AlAs in Pa-3 by PET-OMat-S (machine-learned potential) -> Vickers hardness predicted by an empirical model 5.590 GPa, speed of sound (longitudinal, polycrystalline) 5.387 km/s, polycrystalline transverse sound velocity 3.077 km/s, θD from the mean sound velocity 365.3 K; vs experiment: AlAs (F-43m): longitudinal speed of sound = 5.7 km/s (approximate, derived from GaAs/AlAs superlattice line frequencies with elastic model, along growth axis, Raman folded acoustic phonons); AlAs (sphalerite, F-43m): Debye temperature = 417 K; AlAs (zincblende, F-43m): Vickers hardness = 5 GPa
ordered In0.6Al0.4As in C2/m, monoclinic by DFT-PBEsol -> calculated energy band gap 0.0 eV